Relaxed structures from a DFT study of the reaction SiH2Cl2* → SiHCl2* + H* on Si-terminated Mo3Si(110) precovered with 7.4 Br per nm²

They can include metastable forms and reference structures, such as a clean host or a free molecule. Learned potentials proposed many of the starting structures, and made any amorphous part.

A slab (Br10Mo48Si24), relaxed in rev-vdW-DF2 with the first 32 atoms held:
82
Lattice="11.9807 0 0 -3.9936 11.2955 0 0 0 25" pbc="T T F"
Si 5.99 0 6
Si 9.984 1.412 6
Si 1.997 2.824 6
Si 5.99 4.236 6
Si -1.997 5.648 6
Si 1.997 7.06 6
Si 5.99 8.472 6
Si -1.997 9.884 6
Mo 0.499 0.706 6.865
Mo 3.494 0.706 6.865
Mo -0.499 3.53 6.865
Mo 8.486 3.53 6.865
Mo 4.493 6.354 6.865
Mo 7.488 6.354 6.865
Mo 0.499 9.178 6.865
Mo 3.494 9.178 6.865
Mo 7.987 0.706 7.729
Mo 5.99 2.118 7.729
Mo 3.994 3.53 7.729
Mo 1.997 4.942 7.729
Mo 0 6.354 7.729
Mo -1.997 7.766 7.729
Mo 7.987 9.178 7.729
Mo 5.99 10.589 7.729
Mo 1.498 2.118 8.594
Mo 10.483 2.118 8.594
Mo 6.489 4.942 8.594
Mo 9.485 4.942 8.594
Mo 2.496 7.766 8.594
Mo 5.491 7.766 8.594
Mo -1.498 10.589 8.594
Mo 1.498 10.589 8.594
Si 3.98 1.416 9.425
Si 7.982 2.817 9.448
Si 0.014 4.239 9.447
Si 3.983 5.634 9.418
Si 7.976 7.073 9.421
Si 4.001 9.858 9.443
Si -3.985 11.278 9.416
Si -0.017 8.472 9.461
Mo 9.448 0.617 10.279
Mo 6.537 0.757 10.338
Mo 5.441 3.454 10.298
Mo 1.437 6.307 10.336
Mo -1.471 6.404 10.334
Mo 2.535 3.602 10.38
Mo -2.575 9.088 10.366
Mo 6.57 9.272 10.389
Mo 1.995 0.69 11.108
Mo -0.022 2.097 11.111
Mo 9.972 3.528 11.121
Mo 7.993 4.944 11.141
Mo 5.991 6.353 11.093
Mo 3.959 7.753 11.105
Mo 0.031 10.596 11.104
Mo 1.992 9.177 11.159
Mo 4.462 1.943 12.037
Mo 3.618 5.162 12.037
Mo 7.513 2.165 12.091
Mo 0.369 4.851 12.069
Mo 8.316 7.523 12.146
Mo -0.425 7.804 12.081
Mo 4.379 10.539 12.062
Mo 7.671 10.875 12.192
Si 9.887 1.388 12.653
Si 1.95 2.789 12.734
Si 5.996 4.167 12.688
Si 5.941 8.428 12.669
Si -1.961 9.905 12.664
Si 6.026 0.023 12.886
Si 9.983 5.595 12.865
Si 1.957 7.037 12.858
Br 3.384 1.802 14.461
Br 0.724 3.901 14.532
Br 4.765 5.082 14.522
Br -0.94 9 14.548
Br 4.829 9.398 14.48
Br 7.842 7.625 14.638
Br 7.796 11.257 14.713
Br 9.515 4.767 14.984
Br 2.073 7.259 15.146
Br 1.961 11.104 15.181
